Calculated properties

| crystal | symmetry | expt. | theory | formation energy [eV/atom] |
|---|---|---|---|---|
| ScFeCo | Imma, orthorhombic | - | r2SCAN | -0.3 |
| Na2SrTeI2 | Ibam | - | r²SCAN+rVV10 | -1.6 |
| Sc4Zr6C8SCl3 | P-3m1, trigonal | - | r2SCAN | -1.3 |
| ordered AgGaTe1.5S0.5 | C2, monoclinic | - | r²SCAN+rVV10 | -0.4 |
| layered perovskite LiLaTiO4 | - | - | r2SCAN | -3.3 |
| Y2TeSe2 | R-3m, rhombohedral | - | r2SCAN | -2.0 |
| Pt2CuGa | I4/mmm, tetragonal | - | r2SCAN | -0.5 |
| MnIn2I4 | I-42m, tetragonal | - | r²SCAN+U+rVV10 | -0.5 |
| CsBaBi2Nb3O12 | Cm, monoclinic | - | r2SCAN | -2.5 |
| Pd2ThS4 | I41/a, tetragonal | - | r²SCAN+rVV10 | -1.2 |
| Y2Hf3 | Cmcm, orthorhombic | - | r2SCAN | 0.1 |
| hexagonal GaTe | P63/mmc, hexagonal | GaTe (C2/m): formation enthalpy -78 kJ/mol (298 K, calorimetry) | r²SCAN+rVV10 | -0.4 |
| ordered Mg0.75Zn0.25O | P4/mmm, tetragonal | - | HSE06 | -2.5 |
| AcBiO2Te | I4mm | - | r²SCAN+rVV10 | -2.1 |
| GaAl3B5 | P-3m1, trigonal | - | r2SCAN | 0.0 |
| Cs5AsS4F2 | Cm, monoclinic | - | HSEsol | -1.5 |
| Si37C35 | P3m1, trigonal | - | r2SCAN | -0.2 |
| NaIrCdH6 | F-43m, cubic | - | r2SCAN | -0.3 |
| Cu2Si2O5 | I212121, orthorhombic | - | r²SCAN+U+rVV10 | -2.1 |
| MgMoN2 | P-6m2, hexagonal | - | r2SCAN | -1.0 |
| La3SnN | Pm-3m, cubic | - | r2SCAN | -1.1 |
| Na4Ga3Ge3O12(OH) | P63, hexagonal | - | r2SCAN | -1.9 |
| kagome FeSn | P6/mmm | - | r2SCAN | 0.1 |
| Na(NH3)I | P21/m | - | r²SCAN+rVV10 | -0.7 |